Computed values

At the r2SCAN meta-GGA level, Fe₂CeGeC [Cmcm] shows a volume of 14.9 Å³ per atom.

According to r2SCAN+U, Li$_3$Mn$_2$O$_5$ [C2/m] has a volume of 8.6 Å³ per atom.

According to r2SCAN+U, GeVO3 [R3c] has an energy of formation of -1.92 eV per atom.

At the derived from G0W0 from HSE06 level, cubic potassium hexahydridosilicate (start: HSE06) shows a widening of HSE06's gap by G0W0 of 1.95 eV.